Calculated properties

r²SCAN run on SnCuSb2 (I-42d), biaxially strained by +1.5% in the (001) plane finished: a-axis lattice constant = 6.287 Å, c = 12.06 Å, mass density = 5.933 g/cm^3, nearest-neighbor distance averaged over all atoms = 2.615 Å, shortest Sb nearest-neighbour distance = 2.535 Å, maximum distance from Sb to its first-shell neighbors = 2.535 Å
mBEEF run on ReMoTe4 (P-6m2) finished: magnetic moment = 0.14 μ_B/atom